First-principles data

crystal, symmetry, method, result
La2Ni2Al, C2/c, DFT (r2SCAN), N_5d(EF) of La in states/(eV·La atom) 0.76; N_4f(EF) of La in states/(eV·La atom) 0.088; N_3d(EF) of Ni in states/(eV·Ni atom) 0.44; N_3p(EF) of Al in states/(eV·Al atom) 0.53
La8Bi4SbTe3, R-3m, r²SCAN+rVV10, N_5s(EF) of Te in states/(eV·Te atom) 0.003; N_5p(EF) of Te in states/(eV·Te atom) 0.058
ErNiGa4, Cmcm, DFT (r2SCAN), N_5d(EF) of Er in states/(eV·Er atom) 0.41; N_3d(EF) of Ni in states/(eV·Ni atom) 0.29; N_4s(EF) of Ga in states/(eV·Ga atom) 0.047; N_4p(EF) of Ga in states/(eV·Ga atom) 0.19
Y3Pd2Sn3, Cmcm, DFT (r2SCAN), N_4d(EF) of Y in states/(eV·Y atom) 0.46; N_4d(EF) of Pd in states/(eV·Pd atom) 0.14; N_5s(EF) of Sn in states/(eV·Sn atom) 0.015; N_5p(EF) of Sn in states/(eV·Sn atom) 0.20
Y3Sc5S8, R-3m, DFT (r2SCAN), N_4d(EF) of Y in states/(eV·Y atom) 0.67; N_3d(EF) of Sc in states/(eV·Sc atom) 1.03; N_3p(EF) of S in states/(eV·S atom) 0.073
HgSe, Pm-3n, r²SCAN+rVV10, N_5d(EF) of Hg in states/(eV·Hg atom) 0.001; N_4p(EF) of Se in states/(eV·Se atom) 0.010
Y9Mg5Rh4, P4/mmm, DFT (r2SCAN), N_4d(EF) of Y in states/(eV·Y atom) 0.77; N_4d(EF) of Rh in states/(eV·Rh atom) 0.28
La2Fe5Co12, R-3m, DFT (r2SCAN), N_5d(EF) of La in states/(eV·La atom) 0.50; N_4f(EF) of La in states/(eV·La atom) 0.086; N_3d(EF) of Fe in states/(eV·Fe atom) 0.47; N_3d(EF) of Co in states/(eV·Co atom) 0.83
SrSn2, P-3m1, DFT (r2SCAN), N_4d(EF) of Sr in states/(eV·Sr atom) 0.043; N_5s(EF) of Sn in states/(eV·Sn atom) 0.026; N_5p(EF) of Sn in states/(eV·Sn atom) 0.060
SrCaGa2Al2, P-3m1, DFT (r2SCAN), N_4d(EF) of Sr in states/(eV·Sr atom) 0.29; N_3d(EF) of Ca in states/(eV·Ca atom) 0.25; N_4s(EF) of Ga in states/(eV·Ga atom) 0.004; N_4p(EF) of Ga in states/(eV·Ga atom) 0.41; N_3p(EF) of Al in states/(eV·Al atom) 0.16
YAgInSn, Pmmm, DFT (r2SCAN), N_4d(EF) of Y in states/(eV·Y atom) 0.51; N_4d(EF) of Ag in states/(eV·Ag atom) 0.047; N_5s(EF) of In in states/(eV·In atom) 0.058; N_5p(EF) of In in states/(eV·In atom) 0.28; N_5s(EF) of Sn in states/(eV·Sn atom) 0.032; N_5p(EF) of Sn in states/(eV·Sn atom) 0.20
Pd3Pt, I4/mmm, DFT (r2SCAN), N_4d(EF) of Pd in states/(eV·Pd atom) 1.06; N_5d(EF) of Pt in states/(eV·Pt atom) 1.24